{"compound": "InGaZnO4 (amorphous, quench rate = 3 K/ps)", "system": "O atom (bonded to 3 In and 1 Zn; 3.84 Å from the defect) at interstitial H (charge +1; as a hydroxyl; nearest metals Ga at 2.3 Å, Ga at 2.6 Å, In at 2.8 Å, Zn at 2.9 Å and In at 3.0 Å)", "method": "LAK on r2SCAN geometries", "remark": "such values missed their lab check; a learned potential made the glass; includes a lasting rearrangement of the glass; the sign means little, as η is near 1", "C_Q (e²qQ/h) of ¹⁷O [MHz]": -1.67}
{"compound": "clean In0.5Ga0.5As(110)", "system": "surface Ga atom (bonded to 3 As, and to F of the adsorbate; 0.4 Å below the adsorbate-free surface's top heavy atom) beside reacted XeF2 (split into Xe (with no bond to the surface), F (on Ga) and F (on As)), areal coverage of 0.69 per square nanometer", "method": "HSE06 ΔSCF on r2SCAN+rVV10 geometries", "remark": "its lab check passed, but had no case like this; the alloy is an ordered stand-in; its calibration, in a metal, may not carry over; other products may be lower", "Ga 2p3/2 binding energy (referenced to the vacuum level of the adsorbate-free surface, calibrated to one measured line) [eV]": 1121.71}
{"compound": "amorphous indium-zinc oxide (1:1 In:Zn)", "system": "O atom (bonded to 3 In and 1 Zn; 3.03 Å from the defect) at an O vacancy (charge 0; the missing O was bonded to 2 In and 2 Zn; nearest metals In at 1.7 Å, In at 2.0 Å, Zn at 2.1 Å, Zn at 2.5 Å and In at 3.6 Å)", "method": "r²SCAN", "remark": "not checked against measurements; a learned potential made the glass; with the core hole its sign may differ", "initial-state contribution to the O 1s binding energy shift from the average over O atoms in the defect-free film [eV]": 0.24, "O 1s binding energy shift without final-state effects, relative to the same atom in the absence of the defect [eV]": -0.10}
{"compound": "amorphous In-Zn oxide (In:Zn = 1:2)", "system": "O atom (bonded to 2 In and 2 Zn at 1.96 to 2.16 Å), defect-free, quenched sample 4", "method": "r2SCAN with semicore states", "remark": "such values missed their lab check; a learned potential made the glass", "C_Q (e²qQ/h) of ¹⁷O [MHz]": 0.76}
{"compound": "niobium monoarsenide", "space_group": "I4_1md, #109", "system": "substrate-free layer, 1.13 nm thick, parallel to the (112) plane, [11-1] transport at 300 K, asymmetrically terminated film of 10 atomic planes, Nb-terminated top side decorated with ordered F adatoms at an areal density of 3.2 nm⁻²", "method": "PBEsol on rescaled r2SCAN geometries", "remark": "not checked against measurements; functionals differ widely on its moments", "Sharvin conductance per unit width with E_F shifted by -0.2 eV [G₀/nm]": 1.87, "Sharvin conductance per unit width with E_F shifted by -0.1 eV [G₀/nm]": 2.57, "Sharvin conductance per unit width with E_F shifted by +0.1 eV [G₀/nm]": 2.87, "Sharvin conductance per unit width with E_F shifted by +0.2 eV [G₀/nm]": 2.74}
{"compound": "amorphous In-Ga-Zn-O (In:Ga:Zn = 2:1:2)", "system": "O atom (bonded to 1 Ga and 2 Zn at 1.80 to 1.95 Å), pristine, quenched model 6", "method": "r2SCAN with semicore states", "remark": "such values missed their lab check; a learned potential made the glass; the sign means little, as η is near 1", "C_Q (e²qQ/h) of ¹⁷O [MHz]": 3.69}
{"compound": "HF adsorbed on the F-precovered (16.9 nm⁻²), Si-terminated (112) surface of tetragonal WSi2", "system": "1.24 nm² of surface per periodic cell", "method": "rev-vdW-DF2", "remark": "this method missed its lab check on clean surfaces; the surface itself rearranges; the layer has a lower arrangement that the search missed; may include a further rebuilding of the surface", "E_ads (negative if bound) [eV]": -0.22, "change in adsorption energy relative to the clean surface (positive = weaker binding) [eV]": 0.04}
{"compound": "hydroxylated α-Al2O3(0001) with a bridging OH density of 15.3 nm⁻²", "system": "band of the bend of OH bonded to two Al (the 5th highest in wavenumber of 7 such; 2 modes per cell) at the reacting site before the step O-H* + (O)2MoF4* → (O)3MoF3* + HF (earlier: MoF6 binds at O-H and loses F as HF, then the grafted group loses F as HF to another O-H), cell covering 1.4 square nanometres", "method": "PBEsol", "remark": "not checked against measurements; less sure, as it couples to atoms that were held", "per-cell infrared absorption intensity for light polarized normal to the surface [km/mol]": 13}
{"compound": "reaction Ti(N(CH3)2)2Cl2* → Ti(N(CH3)2)Cl2* + N(CH3)2* on Al-terminated γ-TiAl(110) precovered with 3.7 N(CH3)2 per nm²", "system": "1.37 nm² of surface per periodic cell", "method": "r2SCAN+rVV10//rev-vdW-DF2", "remark": "the same calculation in rev-vdW-DF2 missed its lab check on clean surfaces' barriers; the layer rearranges into a higher form than its reference, and a lower one may exist; the slab's lower magnetic state isn't used; it binds differently on the clean surface", "TS energy shift, covered minus clean surface, gas-referenced [eV]": 3.40}
{"compound": "zirconium(III) nitride", "space_group": "Fm-3m, #225", "system": "Al dopant at an Zr lattice site, cation-plane coherent TB on (111),", "method": "RPBE on r2SCAN geometries", "remark": "not checked against measurements", "E_seg at the site nearest the fault plane, negative for binding [eV]": 1.301, "E_seg at the most stable site near the fault, negative for binding [eV]": -0.112}
{"compound": "Si(110):H (1 H per top Si) + 2.4 HF/nm²", "system": "recoil ejection of H from the surface, T = 0 K, cell area A = 1.25 nm², outward recoil ⊥ surface, H bound to 1 surface Si, height −0.70 Å relative to the topmost atom", "method": "r2SCAN molecular dynamics", "remark": "this method missed its lab check on differences between elements' cohesive energies", "critical recoil energy [eV]": 3.79, "ratio of threshold recoil energy to frozen-atom removal energy": 1.04}
{"compound": "transition state of the gas-phase abstraction MoCp2Cl2 + CH3 → MoCp2Cl + CH3Cl", "system": "on the doublet potential energy surface", "method": "ωB97X-D3(BJ)", "interatomic distance R(Mo-Cl) of the cleaving bond [Å]": 2.59, "bond order (Mayer) of the Mo–Cl bond undergoing cleavage": 0.66, "incipient C–Cl bond distance [Å]": 2.26, "Mayer bond order of the incipient C···Cl bond": 0.38}
{"compound": "amorphous indium-gallium oxide (1:1 In:Ga)", "system": "O atom (bonded to 3 In and 1 Ga; 2.65 Å from the defect) at an O vacancy (charge 0; the missing O was bonded to 3 In and 1 Ga; nearest metals In at 1.7 Å, Ga at 1.8 Å, In at 2.2 Å, In at 2.6 Å and Ga at 3.0 Å)", "method": "r²SCAN", "remark": "not checked against measurements; a learned potential made the glass; with the core hole its sign may differ", "initial-state contribution to the O 1s binding energy shift from the average over O atoms in the defect-free film [eV]": 0.33, "O 1s binding energy shift without final-state effects, relative to the same atom in the absence of the defect [eV]": 0.24}
{"compound": "Ru(dmbd) adsorbed on Ru/Si-terminated CsCl-type RuSi(110) precovered with 14.4 Si per nm²", "system": "0.97 nm² cell, dmbd: 2,3-dimethylbutadiene", "method": "rev-vdW-DF2", "net Bader charge of the adsorbate [e]": -0.53, "work function change upon adsorption, ΔΦ [eV]": -0.44, "highest unscaled harmonic adsorbate frequency ω_max [cm⁻¹]": 3103}
{"compound": "Rh(CH2CHCHCH2)Cp adsorbed on Rh(111) precovered with 1.9 (Cp) per nm²", "system": "1.57 nm² cell", "method": "rev-vdW-DF2", "remark": "this method missed its lab check on clean surfaces", "formation energy (against Rh(CH2CHCHCH2)Cp(g)) [eV]": -1.65, "change in adsorption energy relative to the clean surface (positive = weaker binding) [eV]": 1.18}
{"compound": "elementary step CH2C(CH2)NCCH2* → CH2CNCCH2* + CH2* on CoSi2(110) with mixed Co/Si termination", "method": "r2SCAN+rVV10//rev-vdW-DF2", "remark": "not checked against measurements", "reaction energy at infinite separation of the adsorbed species [eV]": -0.14}